DFT results

compound & case & method & remark & quadrupole coupling C_Q of ¹⁷O [MHz] & field-gradient asymmetry η \\
\hline
amorphous InGaZnO4 of low density (4.75 g/cm³) & O atom (bonded to 2 In and 2 Zn; 2.51 Å from the defect) at an O vacancy holding two H (charge +2; as one H on metal and a hydroxyl; the missing O was bonded to 1 In and 3 Zn; nearest metals Zn at 1.9 Å, In at 1.9 Å, Zn at 2.0 Å, Zn at 3.1 Å and Zn at 3.2 Å) & r2SCAN & such values missed their lab check; a learned potential made the glass & -2.20 & 0.38 \\